r2SCAN gives a silicon dangling bond back-bonded to three carbon atoms near the interface of Al2O3 with the (0001) face of 4H-SiC (0.8 Å into the 4H-SiC from interface 1, the Si face, (0001), of 4H-SiC against Al2O3, total charge 0, reaction: Si• + NH3 → Si-NH2 + H) (remark: one path at one site in one model; an end point may not be fully relaxed; more than one step, with one saddle converged; not checked against measurements) an ETS relative to neutral DB + NH3(g) of 0.81 eV.